DFT results

* TiRhCu2 (I4/mmm): SCAN+rVV10 volume per atom 12.8 Å^3/atom
* SiSn (P6₃mc), (0001)-plane biaxial strain: -0.5%: GFN1-xTB (tight binding) energy difference ΔE with respect to the unstrained lattice 0.402 meV per atom, ⟨σ∥⟩ (tension positive) -0.490 GPa
* Eu₂Cu₂SiGe (P-6m2): HISS (remark: doubtful: it relaxed to a cell whose proportions differ from the given one's by over 8%) density of electronic states g(E) within roughly 0.2 eV on either side of the Fermi level 0.430 states/eV per atom, spin polarization near the Fermi level -5.07 %, largest on-site spin moment 6.956 Bohr magnetons
* Hf-W compound HfW₃ (P4/mmm), at the lattice parameters of HfNb₃: PBEsol+SOC density of electronic states g(E) within roughly 0.2 eV on either side of the Fermi level 0.993 states/eV per atom, ⟨vF⟩ 4.498 10⁵ m/s
* Ti-Pt compound Ti₅Pt₃ (P4/mmm): vdW-DF2 density of electronic states g(E) within roughly 0.2 eV on either side of the Fermi level 1.178 states/eV per atom
* PdAuNiSn2 (P3m1), +0.5% biaxial strain in the (10-10) plane: PBEsol (remark: without LO-TO splitting) highest optical phonon frequency at Γ 213 cm-1
* K₃NaMoWO₈ (P3m1), uniaxial strain ε = +1% along [11-20]: HSE06 (remark: doubtful: the cells may differ in a second way, such as a distortion that only some of them made, so their differences needn't come from the stated change) computed energy band gap 6.28 eV
* strontium tin iodide (Sr₂SnI₆) (C2/m), (001)-plane biaxial strain: -1.5%: LDA wavenumber of the lowest-lying optical phonon at the Brillouin zone centre (negative if imaginary) 15.32 cm-1
* tantalum titanium nitride (TaTiN) (P4/nmm): MACE-MPA-0 (machine-learned potential) volume per atom 12.7 Å^3/atom
* Mg3BN3 (P4/mmm): optB88-vdW (remark: without LO-TO splitting) highest optical phonon frequency at Γ 1721 cm-1
* Cs2NaGaBr6 (Fm-3m), on the lattice of Cs2NaInBr6: r2SCAN+D3(BJ)-ATM wavenumber of the lowest-lying optical phonon at the Brillouin zone centre (negative if imaginary) 22.90 cm-1, one-third of the trace of the high-frequency dielectric tensor 3.154, zero-frequency electronic refractive index (directional average) 1.776, optical birefringence (extraordinary minus ordinary) 0.000
* Zr3Pt (Pm-3n), on the lattice of Ti3Pt: r²SCAN resistivity ρ at 300 K 42.3 uOhm cm